DFT results

MnCr₂S₄ (space group P-1) by SevenNet-0 (machine-learned potential) (remark: doubtful) => E_form -0.70 eV per atom
AlGe (space group P-1) by GGA-PBEsol => E_form 0.06 eV per atom
LiYTe₂ (space group R-3m) by r2SCAN meta-GGA => E_form -1.56 eV per atom
TiMo₂Pt (space group F-43m) by GGA-PBEsol => E_form -0.24 eV per atom